First-principles data

| formula | system | method | remark | enthalpy at 298 K relative to the separated reactants [kJ/mol] |
|---|---|---|---|---|
| the reactant complex of the gas-phase abstraction Ir(EtCp)(cod) + H → Ir(cyclo[C(CH2CH2)CHCHCHCH])(cod) + H2 | doublet; cod: 1,5-cyclooctadiene | r²SCAN-D4//ωB97X-D3(BJ) | not checked against measurements | -1.3 |
| pre-reactive complex of MoO<sub>2</sub>Cl<sub>2</sub> and CH<sub>3</sub>OH in their gas-phase addition to form MoO(CH<sub>3</sub>O)(OH)Cl<sub>2</sub> | singlet | ωB97M-V//ωB97X-D3(BJ) | not checked against measurements | -47.9 |
| the reactant complex of the gas-phase reaction Ru(C2H5)Cp(CO) + SiH3NHSiH3 → RuH(N(SiH3)2)(C2H5)Cp(CO) | singlet; second reactant: a molecular model of an imide bridge; surface modeled: silicon nitride | r²SCAN-D4//ωB97X-D3(BJ) | not checked against measurements | -32.7 |
| ligand-exchange intermediate for WF<sub>6</sub>(g) + AlH<sub>3</sub>(g) → WHF<sub>5</sub>(g) + AlH<sub>2</sub>F(g) | singlet, with both the old and the new bonds | r²SCAN-D4//ωB97X-D3(BJ) | not checked against measurements | -80.4 |
| the reactant complex of the gas-phase oxidative addition PtCl2(CO) + N2H4 → Pt(NH2)2Cl2(CO) | singlet | PW6B95-D3(BJ)//ωB97X-D3(BJ) | not checked against measurements | -204.7 |
| intermediate in the gas-phase ligand-exchange reaction WF6 + AlCl3 → WClF5 + AlCl2F | spin multiplicity 1, containing both the breaking and the forming bonds | r²SCAN-D4//ωB97X-D3(BJ) | not checked against measurements | -30.4 |
| reactant-side complex (gas-phase insertion, NbI<sub>5</sub> + SiCl<sub>2</sub> → Nb(SiCl<sub>2</sub>I)I<sub>4</sub>) | singlet | PBE0-D3(BJ)//ωB97X-D3(BJ) | not checked against measurements | -61.7 |
| the product complex of the gas-phase ligand exchange BCl3 + AlH(CH3)2 → BHCl2 + Al(CH3)2Cl | singlet | ωB97M-V//ωB97X-D3(BJ) | not checked against measurements | -147.6 |
| the reactant complex of the gas-phase reaction Si(CH3)3(N(CH3)2) + HOSiH2OSiH2OH → Si(CH3)3(OSiH2OSiH2OH) + HN(CH3)2 | singlet; second reactant: a molecular model of a pair of neighbouring silanols; surface modeled: silica | ωB97M-V//ωB97X-D3(BJ) | not checked against measurements | -48.4 |
| ligand-exchange intermediate for CoCl<sub>2</sub>(g) + AlH<sub>3</sub>(g) → CoHCl(g) + AlH<sub>2</sub>Cl(g) | quartet, with both the old and the new bonds | PBE0-D3(BJ)//ωB97X-D3(BJ) | not checked against measurements | -153.8 |
| reactant-side complex (Si(OCH<sub>3</sub>)<sub>3</sub>(CH<sub>2</sub>CH<sub>2</sub>CH<sub>3</sub>) + Si(CH<sub>3</sub>)(OSiH<sub>3</sub>)<sub>3</sub> → Si(CH<sub>3</sub>)(OCH<sub>3</sub>)<sub>2</sub>(CH<sub>2</sub>CH<sub>2</sub>CH<sub>3</sub>) + Si(OCH<sub>3</sub>)(OSiH<sub>3</sub>)<sub>3</sub>, gas phase) | singlet; second reactant: a molecular model of a methyl; surface modeled: a low-k organosilicate | ωB97M-V//ωB97X-D3(BJ) | not checked against measurements | -32.3 |
| reactant complex of the gas-phase protolysis Ru(EtCp)2 + HCOOH → Ru(EtCp)(HCOO) + EtCpH | singlet; EtCpH: 1-ethylcyclopentadiene | PW6B95-D3(BJ)//ωB97X-D3(BJ) | not checked against measurements | -31.0 |